First-principles data

When SmIr2Ge2 (P4/nmm) is calculated with r²SCAN, the superconducting gap with the 4f electrons treated as nonmagnetic is 0.43 meV, the relative variation of the superconducting energy gap with 4f local moments excluded is 38 %, the London penetration depth λL without 4f magnetic moments is 64 nm, the superconducting coherence length without 4f magnetic moments is 140 nm, the Sommerfeld constant γ including the electron-phonon factor (1 + λ) is 9.7 mJ/(K² mol of formula units) and the electronic density of states N(EF) for both spin directions is 0.48 per eV per atom.
We ran r²SCAN on MoW3 (Immm, No. 71) and found that its highest phonon frequency ω_max is 268 1/cm, its mean phonon frequency is 173 1/cm, its Debye temperature from the mean phonon frequency is 333 K, its largest gap in the phonon spectrum is 0 1/cm, its ZPE is 32.3 meV/atom and its specific heat cv at 298 K is 0.145 J/(g K).
We ran r2SCAN+U on Na2VSO4F3 (P-1, No. 2) (remark: without LO-TO splitting) and found that its highest phonon wavenumber at q = 0 (without LO–TO splitting) is 1228 1/cm.
We ran r2SCAN+rVV10 on AlGaMnSe4 (I-4, No. 82) (at 300 K) and found that its wavenumber below which modes carry 50% of the heat in a polycrystal with 100 nm grains is 48 1/cm and its wavenumber below which modes carry 90% of the heat in a polycrystal with 100 nm grains is 104 1/cm.
When SnMnGeO5 (C2/c, No. 15) is calculated with r2SCAN+U (remark: has imaginary modes; without LO-TO splitting), the highest phonon wavenumber at q = 0 (without LO–TO splitting) is 836 1/cm.
When the Y 3d core level of Y3ScO6 (R-3) (reference: yttrium, in space group 194) is calculated with r²SCAN, the EB measured from E_VBM is 154.51 eV, the ΔBE is -1.29 eV, the initial-state contribution to the core-level shift is -3.71 eV and the final-state part of the XPS binding energy shift is 2.43 eV.
We ran GGA-PBEsol on CoFe15 (Pm-3m, No. 221) and found that its ρ(300 K) is 10.0 μΩ cm.
We ran r2SCAN+U+rVV10 on PdMnO4 (C2/m, No. 12) and found that its atomic volume is 10.9 Å^3/atom.